Relaxed structures from a DFT study of the recoil ejection of S from the surface of initially bare Cu(111), then modified (added S: 13.7 per nm²)

They can include metastable forms, forms that only their symmetry keeps from distorting, and reference structures, such as a clean host or a free molecule. Many lattices were held, and may come from another functional. Learned potentials proposed many of the starting structures, and made any amorphous part.

A slab (60 Cu and 9 S atoms), relaxed in r2SCAN with the first 24 atoms held:
69
Lattice="8.7209 0 0 -4.3605 7.5525 0 0 0 26.3" pbc="T T F"
Cu 2.907 0 2
Cu 7.267 0 2
Cu 0.727 1.259 2
Cu 5.087 1.259 2
Cu -1.454 2.518 2
Cu 2.907 2.518 2
Cu 0.727 3.776 2
Cu 5.087 3.776 2
Cu -1.454 5.035 2
Cu 2.907 5.035 2
Cu -3.634 6.294 2
Cu 0.727 6.294 2
Cu 1.454 0 4.056
Cu 5.814 0 4.056
Cu -0.727 1.259 4.056
Cu 3.634 1.259 4.056
Cu 1.453 2.518 4.056
Cu 5.814 2.518 4.056
Cu -0.727 3.776 4.056
Cu 3.634 3.776 4.056
Cu -2.907 5.035 4.056
Cu 1.453 5.035 4.056
Cu -0.727 6.294 4.056
Cu 3.634 6.294 4.056
Cu 2.183 1.243 6.076
Cu 6.536 1.255 6.133
Cu -0.01 2.525 6.12
Cu 4.363 2.524 6.102
Cu 2.159 3.769 6.145
Cu -0.022 5.008 6.14
Cu 4.356 5.025 6.117
Cu 2.17 6.284 6.089
Cu -0.009 7.544 6.089
Cu 4.354 7.538 6.088
Cu -2.179 3.775 6.157
Cu -2.191 6.283 6.176
Cu 0.744 1.232 8.065
Cu 2.916 2.541 8.141
Cu 0.716 6.263 8.103
Cu 7.211 0.008 8.156
Cu 5.116 1.243 8.153
Cu 7.269 2.496 8.229
Cu 5.125 3.779 8.174
Cu 2.895 4.962 8.159
Cu -3.639 6.325 8.236
Cu -1.472 7.551 8.185
Cu 0.719 3.772 8.31
Cu -1.481 5.051 8.321
S 3.691 1.37 9.932
S 3.45 6.257 9.903
S 0.11 2.147 9.999
S -0.086 5.615 10.15
Cu 1.281 7.461 10.326
Cu 1.652 0.471 10.39
Cu 3.568 3.69 10.406
S 5.83 4.008 10.364
Cu 6.799 2.031 10.942
Cu 1.163 3.935 10.947
Cu 5.139 5.909 11.498
Cu -1.252 4.445 11.913
Cu 2.274 5.991 12.542
S 5.946 0.566 12.597
S 2.725 3.87 12.601
S 1.532 0.193 12.661
Cu 8.127 0.398 12.73
Cu 6.783 2.433 13.424
Cu 0.73 4.052 13.435
Cu -2.101 5.974 13.583
S -1.191 4.206 14.378
